Calculated properties

Formula	Symmetry	Case	Theory	Result
LiAg3Ru2O6	C2/m	(010) surface, 13.3 Å film	r2SCAN	density of states within about 0.2 eV of the Fermi level 0.286 states/eV per atom; spin polarisation near the Fermi level -56.73 %; largest spin moment on one atom 1.250 μB
WIr2Al8	Immm, no. 71	-	MACE-MPA-0 (machine-learned potential)	volume 15 Å³/atom